crystal	symmetry	system	method	result
Nb2VCN2 (001) surface	I4/mmm	t_film = 20.0 Å	PBE	mean nearest-neighbor separation 2.089 angstrom; distance between the top and bottom atomic planes of the slab 17.79 angstrom; shortest interatomic contact 1.977 angstrom
Pt2SSe2Te	P3m1	2D sheet, N = 2 layers	PBE+D3(BJ)	mean nearest-neighbor separation 2.532 angstrom; separation of the outermost nuclei along the surface normal 17.32 angstrom; avg. interlayer spacing 9.706 angstrom
IrO2	Pa-3	(001) surface, 9.7 Å film	PBEsol	mean nearest-neighbor separation 1.946 angstrom; distance between the top and bottom atomic planes of the slab 8.766 angstrom; shortest interatomic contact 1.870 angstrom
ordered Mo0.5W0.5Te2	-	2D sheet	PBEsol	mean nearest-neighbor separation 2.734 angstrom; separation of the outermost nuclei along the surface normal 4.169 angstrom; mean separation ⟨d⟩ between molybdenum and its 8 closest neighbors 2.775 angstrom; mean separation ⟨d⟩ between tungsten and its 8 closest neighbors 2.774 angstrom